CCO* → CO* + C* on Ru(101̄5) was studied in harmonic transition-state theory on optB88-vdW//rev-vdW-DF2 (remark: the same calculation in rev-vdW-DF2 missed its lab check on barriers), where its log10 k_fwd (s⁻¹) at 200 °C equals 8.5, its log10 k_fwd (s⁻¹) at 300 °C equals 9.5, its log10 k_fwd (s⁻¹) at 400 °C equals 10.2 and its 300 °C reverse rate constant per site at unit coverages, log10(k/s⁻¹) equals 5.5. Within harmonic transition-state theory on RPBE//rev-vdW-DF2, Si₂H₆* + F* -> SiH₃SiH₂* + HF* on Mo (111) (remark: the path may rise further; only an estimate, as no saddle converged; further bonds break past the saddle) is found to have a lg(kf/s⁻¹) at 200 °C, site-normalised, unit coverages of 9.6, a lg(kf/s⁻¹) at 300 °C, site-normalised, unit coverages of 10.1, a lg(kf/s⁻¹) at 400 °C, site-normalised, unit coverages of 10.4 and a 300 °C reverse rate constant per site at unit coverages, log10(k/s⁻¹) of 9.3. the bond-breaking step that turns adsorbed C₂H₅ into adsorbed CH₃CH plus hydrogen adatom on Co/Si-terminated CoSi₂(110) was studied in harmonic transition-state theory on optB88-vdW//rev-vdW-DF2 (remark: the same calculation in rev-vdW-DF2 missed its lab check on barriers), where its log10 k_fwd (s⁻¹) at 200 °C equals 6.9, its log10 k_fwd (s⁻¹) at 300 °C equals 7.9, its log10 k_fwd (s⁻¹) at 400 °C equals 8.6 and its 300 °C reverse rate constant per site at unit coverages, log10(k/s⁻¹) equals 7.6. the reaction CH3C(CH)(CH3)NH2* → CH3C(C)(CH3)NH2* + H* on Rh(111) was studied in harmonic transition-state theory on rev-vdW-DF2 (remark: this method missed its lab check on barriers), where its log10 k_fwd (s⁻¹) at 200 °C equals 10.7, its log10 k_fwd (s⁻¹) at 300 °C equals 11.1, its log10 k_fwd (s⁻¹) at 400 °C equals 11.5 and its 300 °C reverse rate constant per site at unit coverages, log10(k/s⁻¹) equals 7.7. the reaction CCCHCC* → CHCC* + C2* on Al/Ni-terminated NiAl(110) was studied in harmonic transition-state theory on r2SCAN+rVV10//rev-vdW-DF2 (remark: the same calculation in rev-vdW-DF2 missed its lab check on barriers), where its log10 k_fwd (s⁻¹) at 200 °C equals -4.6, its log10 k_fwd (s⁻¹) at 300 °C equals -1.5, its log10 k_fwd (s⁻¹) at 400 °C equals 0.7 and its 300 °C reverse rate constant per site at unit coverages, log10(k/s⁻¹) equals 1.2. Within harmonic transition-state theory on r2SCAN+rVV10//rev-vdW-DF2, the bond-breaking step that turns adsorbed CH₂NH₂ into adsorbed CHNH₂ plus hydrogen adatom on Ni/Si-terminated NiSi(111) (remark: the same calculation in rev-vdW-DF2 missed its lab check on barriers) is found to have a log10 k_fwd (s⁻¹) at 200 °C of 0.3, a log10 k_fwd (s⁻¹) at 300 °C of 2.7, a log10 k_fwd (s⁻¹) at 400 °C of 4.4 and a 300 °C reverse rate constant per site at unit coverages, log10(k/s⁻¹) of -0.5. Within harmonic transition-state theory on RPBE//rev-vdW-DF2, the elementary step CH₂N* → CH₂* + N* on the Al-terminated (110) surface of γ-TiAl is found to have a log10 k_fwd (s⁻¹) at 200 °C of -0.8, a log10 k_fwd (s⁻¹) at 300 °C of 1.6, a log10 k_fwd (s⁻¹) at 400 °C of 3.3 and a 300 °C reverse rate constant per site at unit coverages, log10(k/s⁻¹) of -6.6. Within harmonic transition-state theory on optB88-vdW//rev-vdW-DF2, Zn(C₂H₅)(hfac)* → Zn(C₂H₅)* + hfac* on the Cu(111) surface (hfac: hexafluoroacetylacetonate) (remark: the same calculation in rev-vdW-DF2 missed its lab check on barriers) is found to have a log10 k_fwd (s⁻¹) at 200 °C of 9.9, a log10 k_fwd (s⁻¹) at 300 °C of 10.6, a log10 k_fwd (s⁻¹) at 400 °C of 10.9, a 300 °C reverse rate constant per site at unit coverages, log10(k/s⁻¹) of 13.0 and a log10 of the reactive sticking probability at 300 °C of 0.0. Within harmonic transition-state theory on optB88-vdW//rev-vdW-DF2, the reaction N2* → 2 N* on Si-terminated tetragonal MoSi2(112) precovered with 9.7 N per nm² (1.24 nm² cell) (remark: the same calculation in rev-vdW-DF2 missed its lab check on clean surfaces' barriers; the surface itself rearranges; the layer has a lower arrangement that the search missed; may include a further rebuilding of the surface) is found to have a log10 k_fwd (s⁻¹) at 200 °C of 0.4, a log10 k_fwd (s⁻¹) at 300 °C of 1.9 and a log10 k_fwd (s⁻¹) at 400 °C of 2.9. CH₂C(O)O* + O* -> CHC(O)O* + OH* on Ir (211) was studied in harmonic transition-state theory on rev-vdW-DF2 (remark: this method missed its lab check on barriers), where its lg(kf/s⁻¹) at 200 °C, site-normalised, unit coverages equals -4.0, its lg(kf/s⁻¹) at 300 °C, site-normalised, unit coverages equals -1.0, its lg(kf/s⁻¹) at 400 °C, site-normalised, unit coverages equals 1.1 and its 300 °C reverse rate constant per site at unit coverages, log10(k/s⁻¹) equals -0.1. the formation of SiH* and an adsorbed hydrogen atom from SiH₂* on silicon-terminated C49-type TiSi₂(021) (Miller indices for a < c < b) was studied in harmonic transition-state theory on optB88-vdW//rev-vdW-DF2 (remark: the same calculation in rev-vdW-DF2 missed its lab check on barriers), where its log10 k_fwd (s⁻¹) at 200 °C equals 10.8, its log10 k_fwd (s⁻¹) at 300 °C equals 11.3, its log10 k_fwd (s⁻¹) at 400 °C equals 11.6 and its 300 °C reverse rate constant per site at unit coverages, log10(k/s⁻¹) equals 7.2. Within harmonic transition-state theory on RPBE//rev-vdW-DF2, the reaction Al(CH3CH(CH2)CH3)2(dmap)* → Al(CH3CH(CH2)CH3)(dmap)* + CH3CH(CH2)CH3* on Al-terminated θ-CuAl2(001) (dmap: 1-dimethylamino-2-propoxide) (remark: the reactant is unbound in this method, so this means little) is found to have a log10 k_fwd (s⁻¹) at 200 °C of 3.5, a log10 k_fwd (s⁻¹) at 300 °C of 5.1 and a log10 k_fwd (s⁻¹) at 400 °C of 6.2. the reaction Ta(N(CH3)2)(NH2)* → Ta(N(CH3)2)* + NH2* on N-terminated ε-TaN(10-11) was studied in harmonic transition-state theory on optB88-vdW//rev-vdW-DF2 (remark: the same calculation in rev-vdW-DF2 missed its lab check on barriers), where its log10 k_fwd (s⁻¹) at 200 °C equals 4.6, its log10 k_fwd (s⁻¹) at 300 °C equals 6.1, its log10 k_fwd (s⁻¹) at 400 °C equals 7.1 and its 300 °C reverse rate constant per site at unit coverages, log10(k/s⁻¹) equals 4.9. Within harmonic transition-state theory on r2SCAN+rVV10//rev-vdW-DF2, the reaction SiH2F* → SiHF* + H* on Co/Si-terminated CoSi(100) (remark: the same calculation in rev-vdW-DF2 missed its lab check on barriers; the slab's lower magnetic state isn't used) is found to have a log10 k_fwd (s⁻¹) at 200 °C of 10.9, a log10 k_fwd (s⁻¹) at 300 °C of 11.3, a log10 k_fwd (s⁻¹) at 400 °C of 11.6 and a 300 °C reverse rate constant per site at unit coverages, log10(k/s⁻¹) of 12.8. Within harmonic transition-state theory on optB88-vdW//rev-vdW-DF2, *AlH₃I → *AlH₂I + *H on Al₃Ti(110) (Al-terminated) (remark: the same calculation in rev-vdW-DF2 missed its lab check on barriers) is found to have a log10 k_fwd (s⁻¹) at 200 °C of 12.5, a log10 k_fwd (s⁻¹) at 300 °C of 12.7, a log10 k_fwd (s⁻¹) at 400 °C of 12.8 and a 300 °C reverse rate constant per site at unit coverages, log10(k/s⁻¹) of 12.0.